Simulation summary

## reaction Al(CH3CH(CH2)CH3)3* → Al(CH3CH(CH2)CH3)2* + CH3CH(CH2)CH3* on Al/Sc-terminated Al3Sc(111) precovered with 2.0 (MeCp) per nm², A = 2.03 nm²
rev-vdW-DF2 results
remark: the surface itself rearranges
Al–C distance in the transition state, breaking bond: 2.74 Å
absolute value of the transition-state imaginary frequency, frozen slab: 60 1/cm
Q_ads^TS (Bader, net): -0.93 e
change in forward activation energy on including zero-point energy: 0.00 eV

## reaction AlH(CH3)2* → AlH(CH3)* + CH3* on Al-terminated RuAl(100) whose surface already holds 11.2 CO per nm², A = 1.07 nm²
rev-vdW-DF2 results
remark: the layer rearranges into a higher form than its reference, and a lower one may exist; the barrier may be too low, as DFT didn't follow the whole path
Al–C distance in the transition state, breaking bond: 3.16 Å
absolute value of the transition-state imaginary frequency, frozen slab: 57 1/cm
Q_ads^TS (Bader, net): 0.90 e
change in forward activation energy on including zero-point energy: 0.01 eV

## Al(C2H5)F2* → AlF2* + C2H5* on Al-terminated NiAl(100)
rev-vdW-DF2 results
Al–C distance in the transition state, breaking bond: 2.43 Å
absolute value of the transition-state imaginary frequency, frozen slab: 34 1/cm
Q_ads^TS (Bader, net): -1.31 e
change in forward activation energy on including zero-point energy: -0.03 eV

## the reaction Al(CH3)3* → Al(CH3)2* + CH3* on Mo(110) precovered with 5.3 Cl per nm², 1.12 nm² cell
rev-vdW-DF2 results
remark: the layer rearranges into a higher form than its reference, and a lower one may exist
Al–C distance in the transition state, breaking bond: 2.66 Å
absolute value of the transition-state imaginary frequency, frozen slab: 118 1/cm
Q_ads^TS (Bader, net): -0.14 e
change in forward activation energy on including zero-point energy: -0.01 eV